Computed values

La$_3$PdGa$_3$Ge$_2$(10$\bar{1}$0) in P$\bar{6}$2m, #189, 18.8 Å thin film by r2SCAN+SOC → N(E) within ~0.2 eV of E$_F$ 0.456 states/eV per atom
FeRh5Ga4 in P4/mmm, (110) surface, 4.2 Å film by r2SCAN+rVV10 → magnetic moment per atom 0.48 μB/atom
Ti4AgZn in P4/mmm, (110) surface, 6.2 Å film by r2SCAN+SOC (remark: doubtful: it includes the strain energy of another functional's geometry) → E$_{surf}$ 2.09 J/m^2
NaAlSe2 in I4/mcm by HISS → theoretical direct band gap 4.030 eV